Q: What does r2SCAN meta-GGA give for MnCoP2 [P21/m]?
A: The Mn 3d partial density of states at the Fermi level per eV per Mn atom is 0.81, the Co 3d partial density of states at the Fermi level per eV per Co atom is 0.56 and the P 3p partial density of states at the Fermi level per eV per P atom is 0.13.

Task: estimate the r2SCAN meta-GGA result for ZrRuSn [P-62m, No. 189].
Answer: Zr 4d partial density of states at the Fermi level per eV per Zr atom 0.25, Ru 4d partial density of states at the Fermi level per eV per Ru atom 0.53, Sn 5s partial density of states at the Fermi level per eV per Sn atom 0.013 and Sn 5p partial density of states at the Fermi level per eV per Sn atom 0.20

Task: estimate the r2SCAN meta-GGA result for RhIrGa2 [P4/mmm].
Answer: Rh 4d partial density of states at the Fermi level per eV per Rh atom 0.73, Ir 5d partial density of states at the Fermi level per eV per Ir atom 0.45, Ga 4s partial density of states at the Fermi level per eV per Ga atom 0.073 and Ga 4p partial density of states at the Fermi level per eV per Ga atom 0.14

Task: estimate the r2SCAN meta-GGA result for Sc2Rh5CuSi2 [P4/mbm, No. 127].
Answer: Sc 3d partial density of states at the Fermi level per eV per Sc atom 0.35, Rh 4d partial density of states at the Fermi level per eV per Rh atom 0.33, Cu 3d partial density of states at the Fermi level per eV per Cu atom 0.12 and Si 3p partial density of states at the Fermi level per eV per Si atom 0.19

Q: What does r2SCAN meta-GGA give for Y2ZrFe9 [R-3m, No. 166]?
A: The Y 4d partial density of states at the Fermi level per eV per Y atom is 0.33, the Zr 4d partial density of states at the Fermi level per eV per Zr atom is 0.52 and the Fe 3d partial density of states at the Fermi level per eV per Fe atom is 0.53.

Q: What does r2SCAN meta-GGA give for LaMg4Rh [Pmma, No. 51]?
A: The La 5d partial density of states at the Fermi level per eV per La atom is 1.09, the La 4f partial density of states at the Fermi level per eV per La atom is 0.093 and the Rh 4d partial density of states at the Fermi level per eV per Rh atom is 0.30.

Q: What does r2SCAN meta-GGA give for Rb2Mg5Pb3 [I4/mmm, No. 139]?
A: The Pb 6s partial density of states at the Fermi level per eV per Pb atom is 0.014 and the Pb 6p partial density of states at the Fermi level per eV per Pb atom is 0.81.

Q: What does r²SCAN+rVV10 give for In15Bi4Sb [P4/mmm]?
A: The In 5s partial density of states at the Fermi level per eV per In atom is 0.16, the In 5p partial density of states at the Fermi level per eV per In atom is 0.24, the Bi 6s partial density of states at the Fermi level per eV per Bi atom is 0.039, the Bi 6p partial density of states at the Fermi level per eV per Bi atom is 0.62, the Sb 5s partial density of states at the Fermi level per eV per Sb atom is 0.049 and the Sb 5p partial density of states at the Fermi level per eV per Sb atom is 0.60.